NbTa3O10 [Pm], neutral vacancy on the O sublattice (V_O) (site 3 of 10), supercell of 28 atoms
functional: DFT-LDA
mean outward relaxation of the nearest neighbours around the defect: 0.009 Å
maximum change in position of a host atom: 0.319 Å

TiHfSi8C10 [Cm]
functional: GGA-PBEsol
me*: 0.37 m_e

Ti2CoAl3 [P4mm], (110) surface, 8.2 Å film
functional: RPBE
mean density of states in a window of roughly ±0.2 eV centred on EF: 0.889 states/eV per atom

(110) NbTiSi4 surface [F222], 6.2 Å thick film
functional: GGA-PBE
remark: doubtful: it includes the strain energy of another functional's geometry
specific surface energy: 2.4 J m-2